A neutral missing nitrogen atom in Ti4SnBiN2 in #187 (32-atom supercell, elemental reference states) was studied in HSE (remark: doubtful: it includes the strain energy of another functional's geometry), where its formation energy equals 4.37 eV.

A neutral missing magnesium atom in MgSc2Au4Al in #166 (32-atom supercell, elemental reference states) was studied in r²SCAN, where its formation energy equals 1.77 eV.